First-principles data

Q: What does RPBE give for interstitial F at the Σ11 (113)[1-10] symmetric tilt grain boundary in L12 Al3Sc (area per solute atom of 1.11 nm²) (remark: not checked against measurements)?
A: The Rice-Wang change in cleavage work per impurity atom (negative when embrittling), impurity left in place on cleavage is -1.67 eV.

Q: What does DFT (PBEsol) give for Co_Al at the Σ5 (310)[001] STGB of CsCl-type NiAl (area per solute atom of 0.78 nm²) (remark: not checked against measurements)?
A: The change in ideal work of separation per segregant atom, Rice-Wang thermodynamic model, segregant at its most favourable site on either fracture surface (negative if embrittling) is 0.62 eV.